Computed values

Crystal & Space group & Case & Theory & Remark & Result \\
\hline
low-density a-InGaZnO$_4$ (ρ = 4.75 g/cm³) & - & Ga atom (bonded to 4 O at 1.82 to 1.89 Å), undefected host, quenched structure no. 8 & r²SCAN with semicore states & such values missed their lab check; a learned potential made the glass & ⁷¹Ga NMR quadrupolar coupling parameter C_Q -21.9 MHz \\
GeH$_4$ adsorbed on the clean Ir(111) surface & - & coverage 0.98 per nm², reacted: split into GeH (on Ir) and 3 × H (on Ir), 3 Ge-H bonds opened & vdW-DF2 & - & length of the shortest adsorbate-to-surface Ge-Ir bond 2.45 Å \\
reaction 4/3 RuAl(s) + Al(CH3)2Cl(g) → 2/3 Ru2Al3(s) + 1/3 AlCl3(s) + 1/2 C(s) + 3/2 CH4(g) & - & - & rev-vdW-DF2 & this method missed its lab check, putting depositions too far uphill & ΔE$_{el}$ for the reaction -1.63 eV; reaction free energy at 200 °C with each gas at 1 bar -1.45 eV; reaction free energy at 300 °C with each gas at 1 bar -1.41 eV; reaction free energy at 400 °C with each gas at 1 bar -1.38 eV \\
gas-phase dissociation ZnH(OiPr) → Zn(OiPr) + H & - & - & B2GP-PLYP-D3(BJ)//ωB97X-D3(BJ) & not checked against measurements & BDE at 0 K 3.34 eV \\
polar orthorhombic (Pca21) Hf$_{0.5}$Zr$_{0.5}$O$_2$ with Y on 12.5% of the cation sites and compensating vacancies on 3.12% of the O sites & - & (111) film, biaxial strain ε = -2%, one quasi-random cation arrangement in a Hf$_{14}$Zr$_{14}$Y$_4$O$_{62}$ cell & r²SCAN+rVV10 & - & average QTAIM atomic charge of Y 2.24 e; average QTAIM atomic charge of Hf 2.72 e; average QTAIM atomic charge of Zr 2.68 e; average QTAIM atomic charge of O -1.36 e \\
the sublimation 1/2 Ga2(C6H12NO)2(Me)4(s) → GaC8H18NO(g) (C6H12NO has SMILES CC([O-])=NC(C)(C)C) & - & molecular crystal, space group P-1, hypothetical packing copied from the Al analogue & PBE0-D4//rev-vdW-DF2 & the same calculation in rev-vdW-DF2 missed its lab check on differences between like compounds; a free molecule has an imaginary mode & sublimation energy excluding zero-point and thermal contributions 78.7 kJ mol⁻¹; molar sublimation enthalpy Δ_subH_m(298 K) 73.5 kJ mol⁻¹ \\
a-SiO$_2$-coated a-InGaZnO$_4$ & - & O atom (bonded to 1 H at 1.02 Å, 1 Si at 1.67 Å and 1 In at 2.14 Å; bonded to the added H; 1.3 Å into the amorphous SiO2 from the interface) at an O vacancy with added 2 H (charge +4; 0.8 Å into the amorphous SiO2 from the interface) in a stack & HSE06 ΔSCF & atoms' shifts narrowly missed their lab check; one small model of the interface; includes a wider rearrangement of the stack; the passivant doesn't stay bonded at the defect & defect-induced shift in the O 1s binding energy of the same atom 4.45 eV \\
[TeO$_2$F$_3$(OH)]²⁻ dianion in the aqueous phase & - & octahedral coordination, spin singlet & B3LYP-D4/C-PCM with no outer waters & - & minimum tellurium-to-fluorine bond distance 2.014 Å; longest Te–F bond length 2.030 Å; r(Te-oxo) 1.855 Å; Te–O(hydroxo) bond length 2.003 Å \\
Ni(CH3NC(CH3)NCH2)(Me-amd) adsorbed on Ni-terminated δ-Ni2Si(100) (axes b < a < c) & - & Me-amd: N,N'-dimethylacetamidinate & rev-vdW-DF2 & - & sum of net atomic Bader charges over the adsorbate -1.09 e; work function change upon adsorption at one adsorbate per 1.57 nm² -1.24 eV; ω$_{max}$ of the adsorbate (harmonic) 3068 1/cm \\
missing O atom near the interface of amorphous HfO$_2$ with amorphous In$_2$O$_3$ & - & 6.5 Å into the amorphous In2O3 from interface 1, total charge 0, reaction: the O vacancy + H2 → 2 H on its cations & HSE06 hybrid DFT & one path at one site in one model; an end point may not be fully relaxed; more than one step, with one saddle converged; not checked against measurements & saddle-point energy relative to the neutral site and H$_2$ at infinite separation 1.29 eV \\
Si dangling bond back-bonded to three Si atoms near the HfO$_2$/Si(001) interface & - & 0.7 Å into the Si from interface 2, the lower (001) face of Si against HfO2, total charge 0, reaction: Si• + H2O → Si-OH + H & r²SCAN+rVV10 + transition-state theory with a kT/h prefactor & one path at one site in one model; the released atom ends up bonded, not free; an end point may not be fully relaxed; more than one step, with one saddle converged; not checked against measurements & lg(k$_f$/s⁻¹), ZPE-corrected, at 125 °C 8.2; lg(k$_f$/s⁻¹), ZPE-corrected, at 400 °C 10.4 \\
monoclinic HfO2 & P21/c & Re on Hf's site, net spin 2 μB at charge -1 and 3 μB at charge -2 & HISS & a lower electronic state was found; one charge is never the lowest (negative U); the spin is unsure; one vibration describes it poorly; such values missed their lab check & Huang–Rhys factor in charge state -1, starting from the geometry of charge state -2 100; ħΩ (charge -1, -1/-2 configuration coordinate) 23 meV; ħΩ (charge -2, -1/-2 configuration coordinate) 18 meV \\
AlMe2Cl adsorbed on Si(111), with one CH3 on each top Si atom & - & undissociated, 0.87 molecules/nm² & r²SCAN+rVV10 & not checked against measurements; counts from the monomer, though the vapour can be largely dimers & adsorption energy, negative when adsorption is favourable -0.48 eV \\
As dangling bond (backed by one As, one Ga and one In) with added H near the interface of Al2O3 on As-terminated In0.5Ga0.5As(001) & - & bottom As-terminated (001) In$_{0.5}$Ga$_{0.5}$As/Al$_2$O$_3$ interface #2, site 1.3 Å into In$_{0.5}$Ga$_{0.5}$As & r2SCAN meta-GGA & one site in one model; shallow levels aren't counted; a lower structure may be missing & stable charge state q for E$_F$ anywhere in the In$_{0.5}$Ga$_{0.5}$As band gap 0.00 e \\
CH3CH2CH2C adsorbed on Al/Ni-terminated NiAl(110) & - & - & rev-vdW-DF2 & - & d(C_ads–Ni_surf), shortest 1.95 Å; d(C_ads–Al_surf), shortest 2.14 Å; longest C-C bond length in the adsorbate 1.54 Å \\
2H-WS2 & P63/mmc & N on S's site next to a vacancy of S, 2H polytype, at the measured lattice, charge -1, atom: S with 3 W at 2.37 to 2.39 Å, 3.2 Å from the defect & PBEsol ΔSCF on r²SCAN geometries & such values missed their lab check, which had only other elements & S 2p XPS chemical shift relative to the defect-free host -0.54 eV \\
B-niobium pentoxide & - & Mo interstitial defect & DD-RSH-CAM & a lower state may be missing; the guest may have taken a host atom's site; less sure for a partly filled d or f shell; an unsure finite-size correction; this method missed its lab check & (6+/5+) CTL above the VBM 2.20 eV; (6+/5+) CTL below the CBM 2.77 eV \\
Cu(fcc)/Ru(hcp) interface with (111)/(0001) orientation & - & lowest-energy of 3 small configurations, bottom to top, 13:12 surface-cell matching, strain up to 1.4%, close-packed rows rotated 16° between crystals, ~25% of atoms randomly swapped between the two interface planes & r2SCAN meta-GGA & the mixing is imposed, and needn't be stable & Q$_{Bader}$/A of the lower Cu 0.7 e/nm²; net Bader charge per unit area of the upper Ru -0.7 e/nm² \\
nickel monophosphide & Pbca & structure optimized with r2SCAN, axes chosen so that b > c > a & LAK + Boltzmann transport with a constant relaxation time & the same calculation in r2SCAN missed its lab check on Hall coefficients for a constant mean free path; the mean Hall coefficient's sign depends on the scattering that is assumed & low-field Hall coefficient R$_0$ for H ∥ a at T = 295 K 7.61 ×10⁻¹⁰ m³/C; initial slope dρ_H/dB of the ordinary Hall resistivity for B ∥ b at 295 K (negative if electron-like) -0.315 ×10⁻¹⁰ m³/C; low-field ordinary R$_H$ (295 K, H ∥ c) -12.8 ×10⁻¹⁰ m³/C; ordinary R$_H$ at 295 K (low-field limit, directional average, negative if electron-like) -1.83 ×10⁻¹⁰ m³/C \\
amorphous SiO2 with 4.1 OH per nm² & - & reaction O-H* + Ta(NtBu)(NMe2)3 → O-Ta(NtBu)(NMe2)2* + HNMe2 (Ta(NtBu)(NMe2)3 = (tert-butylimido)tris(dimethylamido)tantalum), 1.45 nm² cell & optB88-vdW//r²SCAN+rVV10 & r2SCAN+rVV10 missed its lab check on barriers; a lower path may exist; one patch of a glass that a learned potential made; the saddle may be that of another motion; the slab has a lower form & activation barrier from the adsorbed state 0.12 eV; TS energy relative to separated reactants -1.59 eV \\
amorphous In-Ga-Zn oxide (In:Ga:Zn = 1:2:1) & - & O atom (bonded to 1 In, 1 Ga and 1 Zn; 2.93 Å from the defect) at an O vacancy holding two H (charge +2; as one H on metal and a hydroxyl; the missing O was bonded to 1 In, 2 Ga and 1 Zn; nearest metals Ga at 1.7 Å, Ga at 2.2 Å, In at 2.4 Å, Zn at 2.5 Å and Zn at 3.6 Å) & LAK on r²SCAN geometries & such values missed their lab check; a learned potential made the glass & ¹⁷O C_Q 4.42 MHz \\
the reaction CH2C(C)C(CH2)O* → CH2CO* + CH2CC* on Ru(10-11) & - & - & RPBE//rev-vdW-DF2 & not checked against measurements & reaction energy for separately adsorbed reactants and products -0.37 eV \\
amorphous Na2Si2O5 & - & reaction Si-O + H2O → Si-OH + H-O of one molecule with one Si-O bond, at one 1.63 Å bond picked as typical, with the attacked Si bonded to 4 O, and the leaving O to 2 Si and 1 Na at angles of 117° and 122° to the bond & r²SCAN on r²SCAN+rVV10 geometries & barely checked against measurements; a learned potential made the glass; other bonds change too; probably about 0.2 eV too low, to judge by coupled cluster on molecules; the search is unsure in glasses with a metal; the highest of 2 saddles; a higher saddle may lie on the way & energy of the transition state with respect to the separated reactants (free molecule and glass) 1.38 eV \\
an isolated pair of neutral H and As atoms & - & lowest electronic state found, head-on collision, by centre-of-mass energy & scalar-relativistic Hartree-Fock & not checked against measurements & r$_{min}$(E = 1 eV) 1.118 Å; r$_{min}$(E = 3 eV) 1.038 Å; r$_{min}$(E = 10 eV) 0.883 Å; r$_{min}$(E = 30 eV) 0.689 Å; r$_{min}$(E = 100 eV) 0.4562 Å; r$_{min}$(E = 300 eV) 0.2921 Å \\